Relaxed structures from a DFT study of N on O's site next to interstitial Na in SiO2 (P3221)

They can include metastable forms, forms that only their symmetry keeps from distorting, and reference structures, such as a clean host or a free molecule. Many lattices were held, and may come from another functional. Learned potentials proposed many of the starting structures, and made any amorphous part.

A supercell with the defect (1 N, 1 Na, 95 O and 48 Si atoms, charge +1, net moment 1 μB), relaxed in HSE06:
145
Lattice="-12.2981 4.2602 0 -2.4596 -12.7805 0 7.3788 4.2602 10.8321" pbc="T T T"
Si -6.144 -10.51 0.005
Si -8.55 -6.254 0.001
Si -3.62 -6.215 0.03
Si -13.309 -6.054 0.004
Si -1.358 -2.216 0.02
Si -11.005 -2.018 0.021
O -4.644 -10.284 0.556
O -7.096 -6.021 0.644
O -12.194 2.463 0.611
O -2.17 -5.971 0.689
O -9.552 -1.777 0.662
O -4.648 -1.765 0.66
O -7.123 2.393 0.746
O -11.982 -5.795 0.839
O -2.187 -10.989 0.921
O -9.677 1.786 1.021
O -9.561 -6.761 1.155
O -4.635 -6.725 1.177
O -2.278 -2.732 1.212
O -12.011 -2.517 1.174
O -7.095 -2.522 1.151
O -4.624 1.813 1.227
Si -3.607 -10.749 1.698
Si -11.095 1.991 1.734
Si -6.103 -6.526 1.811
Si -1.157 -6.506 1.826
Si -8.539 -2.275 1.812
Si -3.7 -2.299 1.85
Si -10.961 -6.486 1.891
Si -6.078 1.981 1.898
O -1.619 0.615 2.302
O -11.561 -7.885 2.414
O -6.614 -7.927 2.422
O -1.688 -7.893 2.441
O 0.757 -3.653 2.41
O -9.044 -3.653 2.474
O -4.297 -3.61 2.537
O -6.514 0.588 2.577
O -3.509 -9.67 2.877
O -3.485 -1.13 2.932
O 1.305 -1.118 2.852
O -6.083 -5.444 3.009
O -1.058 -5.425 3.019
O -8.459 -1.145 2.957
O -6.044 3.141 3.018
O -10.813 -5.47 3.124
Si -2.524 0.023 3.511
Si -7.524 -8.51 3.622
Si -2.619 -8.528 3.589
Si -0.111 -4.275 3.625
Si -10.049 4.245 3.552
Si -9.919 -4.256 3.684
Si -5.179 -4.301 3.687
Si -7.536 -0.034 3.661
O -8.491 1.12 4.249
O 1.285 1.111 4.178
O -3.438 1.177 4.155
O -3.582 -7.423 4.252
O -8.41 -7.34 4.287
O -10.873 -3.123 4.307
O -1.027 -3.121 4.268
O -6.126 -3.204 4.385
O -1.541 -0.571 4.639
O -1.694 -9.168 4.742
O -9.135 3.604 4.714
O -4.193 -4.929 4.796
O 0.869 -4.874 4.763
O -4.112 3.641 4.761
O -8.96 -4.82 4.853
O -6.697 -0.688 4.871
Si -3.633 -6.303 5.415
Si -1.071 -1.932 5.354
Si -3.591 2.241 5.358
Si 1.27 2.214 5.356
Si -8.558 2.26 5.389
Si 1.328 -6.256 5.454
Si -8.493 -6.237 5.457
Si -6.139 -2.052 5.51
O 2.76 2.387 5.936
O -2.167 -6.048 6.024
O 0.372 -1.71 6.024
O -7.09 2.542 5.994
O -7.049 -6.005 6.138
O -4.652 -1.778 6.062
O -2.171 2.49 6.068
O -9.544 -1.813 6.189
O -4.647 1.671 6.44
O -2.11 -2.333 6.511
O -4.598 -6.802 6.612
O 0.289 -6.732 6.586
O 2.786 -2.497 6.593
O 0.297 1.745 6.551
O -7.068 6.047 6.593
O -7.081 -2.542 6.736
Si -6.074 1.98 7.116
Si 3.732 1.981 7.147
Si -1.175 -6.506 7.208
Si -3.556 -2.181 7.167
Si 1.324 -2.24 7.216
Si -1.148 2 7.212
Si -6.033 -6.513 7.277
Si -8.543 -2.266 7.358
O -3.931 -3.622 7.799
O 0.758 -3.611 7.846
O -6.659 0.631 7.774
O -1.656 -7.891 7.868
O -1.656 0.626 7.874
O 3.26 0.628 7.871
O -4.088 4.919 7.974
O 3.285 -7.882 8.135
O 3.686 3.194 8.219
O -1.133 -5.362 8.346
O -5.92 3.067 8.293
O -3.548 -1.101 8.363
O 1.39 -1.135 8.389
O -1.067 3.124 8.364
O 3.862 -5.397 8.505
N -6.003 -5.272 8.484
Si -0.185 -4.236 8.997
Si -4.812 -4.148 9.016
Si -2.601 0.022 9.028
Si 2.313 0.015 9.028
Si -7.508 0.077 9.022
Si -5.068 4.201 9.03
Si -0.137 4.26 9.014
Si 2.122 -8.569 9.05
O 1.37 1.161 9.65
O -1.077 5.408 9.641
O 1.228 -7.428 9.724
O -1.112 -3.101 9.662
O 3.857 -3.061 9.689
O -5.644 -2.912 9.684
O -3.549 1.153 9.667
O -6.117 5.255 9.659
Na -7.444 -4.108 10.058
O -3.976 -4.854 10.182
O 0.733 -4.889 10.154
O -1.694 -0.611 10.2
O 3.239 -0.578 10.21
O -6.476 -0.457 10.154
O 5.402 3.41 10.213
O -4.167 3.624 10.228
O 0.771 3.646 10.199
Si 1.281 2.256 10.829
Si -1.145 6.49 10.827
